CaLaY₂Te₄ (No. 74), Imma site ordering, fraction of unlike pairs = 62% | PBEsol | near-Fermi-level density of states (DOS, window half-width ≈ 0.4 eV) 0.534 states/eV per atom | Voigt–Reuss–Hill shear modulus 29.01 GPa | modulus of elasticity (Hill average) 74.77 GPa | maximum phonon frequency at Γ (simulation cell) 180.3 cm-1 | energy relative to the ordered P2/m structure 19.19 meV/atom | ν (Hill average) 0.289